First-principles data

Compound & Space group & System & Theory & Energy relative to the unstrained cell [meV/atom] & Mean in-plane stress, positive in tension [GPa] \\
\hline
KTl2InBr4 (potassium thallium indium bromide) & P2/m & under biaxial strain of -2.4% in the (100) plane & PBEsol & 2.071 & -0.397 \\